With PBEsol, we obtain for Au1 Ba2 P1(110) (space group Fm-3m, cubic) (13.8 Å slab) an ionization energy of 2.98 eV.

With HSE06, we obtain for Bi1 Ca2 Mg1 Sb1(100) (space group Cmc21, orthorhombic) (9.4 Å slab) an ionization energy of 4.06 eV.

Calculations on a (010) film of In5P4Sb (about 11 Å thick ({110} on the underlying cubic axes)) with LDA yield an ionization energy of 4.83 eV.

With HSE06, we obtain for ordered Ga0.4Al0.6Sb(100) (space group I-4m2, tetragonal) (4.3 Å slab) an ionization energy of 5.43 eV.

With HLE16, we obtain for B1 Cu1 Se2(010) (space group Pna21, orthorhombic) (3.7 Å slab) an ionization energy of 6.72 eV.

With HSE06, we obtain for Ba1 In2 Te4(100) (space group I422, tetragonal) (8.5 Å slab) an ionization energy of 6.03 eV.

With HSE06, we obtain for Cu1 Ga1 O1 S1(001) (space group P21/c, monoclinic) (5.9 Å slab) an ionization energy of 6.68 eV.

Calculations on Cu3 Nb2 O8(001) (space group P-1, triclinic) (11.5 Å slab) with r²SCAN (remark: not the ground state) yield an ionization energy of 7.55 eV.

With PBEsol, we obtain for the (100) surface of Ca3HfZr2N6 (space group C2/m) (7.0 Å film) an ionization energy of 3.25 eV.

With r²SCAN+D4, we obtain for the (100) surface of CdZn2O3 (space group I-4m2) (8.3 Å film) an ionization energy of 5.76 eV.

Calculations on a 2D sheet of Bi1 F1 S1 (space group Pnma, orthorhombic) (number of layers: 3) with rVV10 yield an ionization energy of 6.14 eV.

With HSE12s, we obtain for a sheet of RhClI2 (space group C2/m) (1 layer) an ionization energy of 6.69 eV.

With PBEsol, we obtain for ordered PbSe0.75Te0.25(100) (space group Imm2, orthorhombic) (9.3 Å slab) an ionization energy of 4.38 eV.

With HSE06, we obtain for Eu1 K1 O3 Pd1(100) (space group C2/m, monoclinic) (12.6 Å slab) an ionization energy of 3.91 eV.

Calculations on Ga3 N1 P2(100) (space group I-4m2, tetragonal) (3.6 Å slab) with r²SCAN yield an ionization energy of 5.27 eV.

With optB88-vdW, we obtain for Al1 As3 In2(110) (space group Cmc21, orthorhombic) (12.4 Å slab) an ionization energy of 5.30 eV.